DFT results

HSE06 predicts that K2AuI2Br3 (P1) has a volume per atom of 39.6 Å3/atom.

PBEsol predicts that BaMnS2O8 (R-3) has a calculated largest gap near E_F of 2.617 eV and a calculated occupied-unoccupied gap of 2.617 eV.

r2SCAN predicts that a (10-10)-oriented surface of Ti2CoGa3 (P6_3/mmc) (film thickness 8.7 Å) has an E_surf of 1.57 J/m².

MS1 predicts that a neutral Mn-site vacancy in TaMnFeSn (F-43m) (relative to the pure elements, supercell of 32 atoms) (remark: doubtful: it includes the strain energy of another functional's geometry) has a formation energy E_f of 5.96 eV.

r2SCAN gives Hf2S (P63/mmc) a N(E) within ~0.2 eV of E_F of 0.376 states/eV per atom.

PBEsol gives the (010) surface of Al2Ge2O7 (P21/c) (4.8 Å film) an EA of 4.63 eV.

HISS gives Ba5RhAu2 (Pbam) a N(E) within ~0.4 eV of E_F of 0.576 states/eV per atom.

r2SCAN+D3(BJ) gives a neutral S-site vacancy (next to 1 Mo and 2 Ta) in TaMoS2Se2 (Pmc2_1) (cell size N_atoms = 24) an average outward breathing displacement of the defect's nearest neighbours of -0.099 Å and a maximum host-atom displacement of 0.135 Å.

optB88-vdW predicts that a neutral Pt-site vacancy (13-fold site) in Pt2PdGe (Fmmm) (cell size N_atoms = 32) has a N(E) within ~0.4 eV of E_F of 0.397 states/eV per atom.

rev-vdW-DF2 predicts that Co incorporated on the Ir sublattice in LaIrAl2 (R3m) (substituted fraction x = 1/16) has a N(E) within ~0.4 eV of E_F of 0.692 states/eV per atom.

AM05 gives MgRuRhSi (F-43m) a N(E) within ~0.2 eV of E_F of 0.312 states/eV per atom and a mean Fermi velocity ⟨v_F⟩ of 7.349 10⁵ m/s.

MACE-MPA-0 (machine-learned potential) predicts that Bi3SbAs4Se4 (Cm) (remark: doubtful: it includes the strain energy of another functional's geometry) has an enthalpy of formation of -0.10 eV atom⁻¹.

HSE06 predicts that a (010)-oriented surface of MnPt2Zn8 (Immm) (film thickness 10.5 Å) (remark: not the ground state) has a work function Φ of 4.30 eV.

rMS-RPBEl gives a neutral Bi-site vacancy in CaMn2Bi2 (P-3m1) (cell size N_atoms = 30) a net spin magnetisation per cell of 1 μ_B and a maximum atom-resolved spin moment of 4.321 μ_B.

HSE03 predicts that a neutral Cu-site vacancy (site 3 of 3) in MgCu9Sn2 (C2/m) (cell size N_atoms = 36) has a N(E) within ~0.4 eV of E_F of 0.289 states/eV per atom.

HISS predicts that the (101) surface of Sr5AgZn4 (P4/mmm) (11.2 Å film) (remark: doubtful: it includes the strain energy of another functional's geometry) has an E_surf of 0.68 J/m².

r2SCAN gives a (111)-oriented surface of Ca2Rh (Fm-3m) (film thickness 7.9 Å) an E_surf of 0.59 J/m².

HSE06 predicts that SrMoF6 (Fm-3m) has a maximum atom-resolved spin moment of 1.757 μ_B.

PBEsol+D3(BJ) gives an ultrathin sheet of ordered GaSe0.5S0.5 (P-3m1) (1-layer) (remark: doubtful) an EA of 3.55 eV.

PBEsol gives a (101)-oriented surface of Hg2SiS4 (I-42m) (film thickness 5.0 Å) an EA of 4.13 eV.

PBEsol predicts that Zn2SiO4 (P-3m1) has an elastic constant C13 of 97.08 GPa, an elastic constant C33 of 330.9 GPa, an elastic constant C44 of 51.49 GPa and a VRH Poisson's ratio of 0.383.

mBEEF gives an ultrathin sheet of VS2 (Cmce) (3-layer) a maximum atom-resolved spin moment of 1.120 μ_B.

PET-MAD-S 1.6 (machine-learned potential) gives a (100)-oriented surface of YAgSSe (P2_1) (film thickness 12.5 Å) an E_surf of 0.57 J/m².

MACE-MPA-0 (machine-learned potential) gives the (11-20) surface of Ge2SeTe (R3m) (6.1 Å film) an E_surf of 0.33 J/m².